Compound & Symmetry & System & Functional & Remark & Result \\
\hline
hafnon (hafnium orthosilicate) & - & (N$_\text{O}$–La$_\text{Hf}$) defect complex, lowest-energy configuration for each charge state & DFT-HSE06 & the pair may not be bound; not checked against measurements & ΔE$_{form}$ at ε$_{vol}$ = -1.5% (hydrostatic), q = -2, E$_{F}$ at VBM 476 meV; ΔE$_{form}$ at ε$_{vol}$ = +1.5% (hydrostatic), q = -2, E$_{F}$ at VBM -473 meV; strain-induced shift in formation energy under -2% in-plane biaxial strain on (001), q = -2, E$_{F}$ = E$_{VBM}$ 826 meV; strain-induced shift in formation energy under +2% in-plane biaxial strain on (001), q = -2, E$_{F}$ = E$_{VBM}$ -762 meV; change in defect formation energy at -1% strain under uniaxial stress along [100] for charge state -2, most favorable orientation, Fermi level at the VBM 183 meV; change in defect formation energy at +1% strain under uniaxial stress along [100] for charge state -2, most favorable orientation, Fermi level at the VBM -193 meV \\
wurtzite GaN & P63mc & Sn on Ga's site next to a vacancy of N, in its lowest form at each charge & DFT-HSE06 & not checked against measurements & ΔE$_{f}$ (q = 0) at a hydrostatic volume change ΔV/V$_{0}$ = -1.5% 75 meV; ΔE$_{f}$ (q = 0) at a hydrostatic volume change ΔV/V$_{0}$ = +1.5% -84 meV; E$_{form}$(ε$_{biax}$ = -2%) − E$_{form}$(ε$_{biax}$ = 0), (001) plane, q = 0 70 meV; E$_{form}$(ε$_{biax}$ = +2%) − E$_{form}$(ε$_{biax}$ = 0), (001) plane, q = 0 -183 meV; formation enthalpy change of the defect in charge state 0 with uniaxial loading along [100] to -1% strain, preferred orientation -69 meV; formation enthalpy change of the defect in charge state 0 with uniaxial loading along [100] to +1% strain, preferred orientation -74 meV \\
4H-silicon carbide & - & (Ga$_\text{Si}$–C$_\text{Si}$) defect complex, lowest-energy configuration for each charge state & DFT-HSE06 & not checked against measurements & ΔE$_{f}$ (q = 0) at a hydrostatic volume change ΔV/V$_{0}$ = -1.5% -127 meV; ΔE$_{f}$ (q = 0) at a hydrostatic volume change ΔV/V$_{0}$ = +1.5% 120 meV; E$_{form}$(ε$_{biax}$ = -2%) − E$_{form}$(ε$_{biax}$ = 0), (001) plane, q = 0 -407 meV; E$_{form}$(ε$_{biax}$ = +2%) − E$_{form}$(ε$_{biax}$ = 0), (001) plane, q = 0 311 meV; formation enthalpy change of the defect in charge state 0 with uniaxial loading along [100] to -1% strain, preferred orientation -103 meV; formation enthalpy change of the defect in charge state 0 with uniaxial loading along [100] to +1% strain, preferred orientation 29 meV \\
zincite (zinc(II) oxide) & - & point defect Pb$_\text{Zn}$, lowest-energy configuration for each charge state & DFT-HSE06 & not checked against measurements & ΔE$_{f}$ (q = 0) at a hydrostatic volume change ΔV/V$_{0}$ = -1.5% 191 meV; ΔE$_{f}$ (q = 0) at a hydrostatic volume change ΔV/V$_{0}$ = +1.5% -186 meV; E$_{form}$(ε$_{biax}$ = -2%) − E$_{form}$(ε$_{biax}$ = 0), (001) plane, q = 0 219 meV; E$_{form}$(ε$_{biax}$ = +2%) − E$_{form}$(ε$_{biax}$ = 0), (001) plane, q = 0 -261 meV; ΔE^f (q = 0, σ ∥ [100], ε = -1%) 32 meV; ΔE^f (q = 0, σ ∥ [100], ε = +1%) -36 meV \\
monoclinic hafnia & P2$_{1}$/c & (Li$_\text{i}$–Si$_\text{Hf}$) defect complex, lowest-energy configuration for each charge state & DFT-HSE06 & not checked against measurements & ΔE$_{form}$ at ε$_{vol}$ = -1.5% (hydrostatic), q = -1, E$_{F}$ at VBM 197 meV; ΔE$_{form}$ at ε$_{vol}$ = +1.5% (hydrostatic), q = -1, E$_{F}$ at VBM -179 meV; strain-induced shift in formation energy under -2% in-plane biaxial strain on (001), q = -1, E$_{F}$ = E$_{VBM}$ 430 meV; strain-induced shift in formation energy under +2% in-plane biaxial strain on (001), q = -1, E$_{F}$ = E$_{VBM}$ -428 meV; formation energy change ΔE$_{form}$ at the VBM for defect charge -1 (uniaxial stress ∥ [100], -1% strain) 131 meV; formation energy change ΔE$_{form}$ at the VBM for defect charge -1 (uniaxial stress ∥ [100], +1% strain) -139 meV \\
wurtzite aluminum nitride & P6$_{3}$mc & (V$_\text{Al}$–Be$_\text{Al}$) defect complex, lowest-energy configuration for each charge state & DFT-HSE06 & the spin is unsure; not checked against measurements & ΔE$_{f}$ (q = 0) at a hydrostatic volume change ΔV/V$_{0}$ = -1.5% 31 meV; ΔE$_{f}$ (q = 0) at a hydrostatic volume change ΔV/V$_{0}$ = +1.5% -47 meV; E$_{form}$(ε$_{biax}$ = -2%) − E$_{form}$(ε$_{biax}$ = 0), (001) plane, q = 0 -73 meV; E$_{form}$(ε$_{biax}$ = +2%) − E$_{form}$(ε$_{biax}$ = 0), (001) plane, q = 0 -82 meV; formation enthalpy change of the defect in charge state 0 with uniaxial loading along [100] to -1% strain, preferred orientation -9 meV; formation enthalpy change of the defect in charge state 0 with uniaxial loading along [100] to +1% strain, preferred orientation -8 meV \\
zincblende aluminum arsenide & F$\bar{4}$3m & (H$_\text{i}$–V$_\text{Al}$) defect complex, lowest-energy configuration for each charge state & DFT-HSE06 & the spin is unsure; not checked against measurements & ΔE$_{f}$ (q = 0) at a hydrostatic volume change ΔV/V$_{0}$ = -1.5% -18 meV; ΔE$_{f}$ (q = 0) at a hydrostatic volume change ΔV/V$_{0}$ = +1.5% 1 meV; strain-induced change in formation energy of the defect in charge state 0, most favourable orientation, (001) biaxial strain of -2% -97 meV; strain-induced change in formation energy of the defect in charge state 0, most favourable orientation, (001) biaxial strain of +2% -67 meV; formation enthalpy change of the defect in charge state 0 with uniaxial loading along [110] to -1% strain, preferred orientation -33 meV; formation enthalpy change of the defect in charge state 0 with uniaxial loading along [110] to +1% strain, preferred orientation -26 meV \\
zincblende indium(III) phosphide & F$\bar{4}$3m & (P$_\text{In}$–C$_\text{P}$) defect complex, lowest-energy configuration for each charge state & DFT-HSE06 & - & ΔE$_{form}$ at ε$_{vol}$ = -1.5% (hydrostatic), q = -1, E$_{F}$ at VBM -188 meV; ΔE$_{form}$ at ε$_{vol}$ = +1.5% (hydrostatic), q = -1, E$_{F}$ at VBM 171 meV; change in defect formation energy at -2% biaxial strain in the (001) plane, most favorable orientation, charge state -1, Fermi level at the VBM -381 meV; change in defect formation energy at +2% biaxial strain in the (001) plane, most favorable orientation, charge state -1, Fermi level at the VBM -23 meV; change in defect formation energy at -1% strain under uniaxial stress along [110] for charge state -1, most favorable orientation, Fermi level at the VBM -143 meV; change in defect formation energy at +1% strain under uniaxial stress along [110] for charge state -1, most favorable orientation, Fermi level at the VBM 7 meV \\
corundum (aluminum oxide) & - & (La$_\text{Al}$–C$_\text{O}$) defect complex, lowest-energy configuration for each charge state & DFT-HSE06 & the supercell may bias an open shell's anisotropy; not checked against measurements & ΔE$_{form}$ at ε$_{vol}$ = -1.5% (hydrostatic), q = -1, E$_{F}$ at VBM 604 meV; ΔE$_{form}$ at ε$_{vol}$ = +1.5% (hydrostatic), q = -1, E$_{F}$ at VBM -592 meV; strain-induced shift in formation energy under -2% in-plane biaxial strain on (001), q = -1, E$_{F}$ = E$_{VBM}$ 1546 meV; strain-induced shift in formation energy under +2% in-plane biaxial strain on (001), q = -1, E$_{F}$ = E$_{VBM}$ -1680 meV; change in defect formation energy at -1% strain under uniaxial stress along [100] for charge state -1, most favorable orientation, Fermi level at the VBM 241 meV; change in defect formation energy at +1% strain under uniaxial stress along [100] for charge state -1, most favorable orientation, Fermi level at the VBM -327 meV \\
zincblende gallium(III) arsenide & F$\bar{4}$3m & (Si$_\text{As}$–S$_\text{As}$) defect complex, lowest-energy configuration for each charge state & DFT-HSE06 & - & ΔE$_{f}$ (q = 0) at a hydrostatic volume change ΔV/V$_{0}$ = -1.5% -27 meV; ΔE$_{f}$ (q = 0) at a hydrostatic volume change ΔV/V$_{0}$ = +1.5% 24 meV; strain-induced change in formation energy of the defect in charge state 0, most favourable orientation, (001) biaxial strain of -2% -55 meV; strain-induced change in formation energy of the defect in charge state 0, most favourable orientation, (001) biaxial strain of +2% 28 meV; formation enthalpy change of the defect in charge state 0 with uniaxial loading along [110] to -1% strain, preferred orientation -13 meV; formation enthalpy change of the defect in charge state 0 with uniaxial loading along [110] to +1% strain, preferred orientation 6 meV \\